Ba5Bi2P in P-1, neutral Bi antisite on the P site, supercell size: 32 atoms / DFT-r2SCAN / mean density of states in a window of roughly ±0.4 eV centred on E_F: 0.547 states/eV per atom
cubic Laves phase Mg2Th, neutral interstitial B, supercell size: 24 atoms / HSEsol / mean density of states in a window of roughly ±0.4 eV centred on E_F: 0.726 states/eV per atom
Hf3Mo2Pd in Cmmm, neutral Hf vacancy defect (14-fold site), supercell size: 24 atoms / r²SCAN+D3(BJ)-ATM / mean density of states in a window of roughly ±0.4 eV centred on E_F: 0.866 states/eV per atom
Ti5Pt3 in Cmmm / HISS / mean density of states in a window of roughly ±0.4 eV centred on E_F: 0.638 states/eV per atom
Hf4Zr4MoW3Ir4 in P-43m / DFT-PBEsol / mean density of states in a window of roughly ±0.4 eV centred on E_F: 0.785 states/eV per atom / enthalpy of mixing ΔH_mix from the F-43m end members HfZrMoIr and HfZrWIr: 0.450 meV/atom
CaPt3B in P-6m2, N replacing B, 1/6 substitution / DFT (LDA) / mean density of states in a window of roughly ±0.4 eV centred on E_F: 0.308 states/eV per atom
Ca2MgCu2 in P-3m1 / GAM (remark: doubtful: it relaxed to a cell whose proportions differ from the given one's by over 8%) / mean density of states in a window of roughly ±0.4 eV centred on E_F: 0.684 states/eV per atom
Ti3InS6 in R-3 / DFT-HSE06 (remark: doubtful) / mean density of states in a window of roughly ±0.4 eV centred on E_F: 0.285 states/eV per atom
Mn2Ga3 in P4/m, Sn replacing Ga (next to 8 Ga and 4 Mn), 1/18 substitution / HSE12 / mean density of states in a window of roughly ±0.4 eV centred on E_F: 0.322 states/eV per atom / spin polarisation in the vicinity of the Fermi level: -25.38 % / maximum local spin moment: 4.096 μB
La2Ir2Cu in C2/m / DFT (LDA) / mean density of states in a window of roughly ±0.4 eV centred on E_F: 0.612 states/eV per atom
Ca4AlSn3 in C2/c / vdW-DF2 / mean density of states in a window of roughly ±0.4 eV centred on E_F: 0.264 states/eV per atom
SrCa2YSe4 in P2/m, neutral Ca antisite on the Se site (next to 3 Ca, 2 Sr and 1 Y), supercell size: 32 atoms / DFT-PBEsol / mean density of states in a window of roughly ±0.4 eV centred on E_F: 0.399 states/eV per atom
FeCo2PtN in P4/mmm, neutral H interstitial, 30-atom cell / optPBE-vdW / mean density of states in a window of roughly ±0.4 eV centred on E_F: 0.937 states/eV per atom / spin polarisation in the vicinity of the Fermi level: -57.36 % / total magnetic moment per cell: 35.45 μB / maximum local spin moment: 2.660 μB
Hf2ZnC in P63/mmc / DFT-HSE06 / mean density of states in a window of roughly ±0.4 eV centred on E_F: 0.403 states/eV per atom
Ti2Zn3Al3 in Pmmm, neutral Al vacancy (site 2 of 3), 32-atom cell / DFT-PBEsol (remark: doubtful: the average over energy may be far from the value at the Fermi level itself, and can even change the other way) / mean density of states in a window of roughly ±0.4 eV centred on E_F: 0.447 states/eV per atom
Hf2ZrIrAu2Al3 in Amm2, neutral Zr vacancy defect, supercell size: 36 atoms / DFT-HSE06 / mean density of states in a window of roughly ±0.4 eV centred on E_F: 0.423 states/eV per atom